DFT results

| compound | space group | system | theory | remark | result |
|---|---|---|---|---|---|
| AsLuPt | P63/mmc | aluminum-on-platinum substitution, sublattice concentration 1/12 | r2SCAN+rVV10 | - | substitutional energy 1.14 eV |
| Mn3Rh2Se8 | C2/m | - | HISS | not the ground state | mean density of states in a window of roughly ±0.4 eV centred on E_F 0.128 states/eV per atom; spin polarisation near the Fermi level 97.94 %; max. atomic spin moment m_s 4.673 μ_B |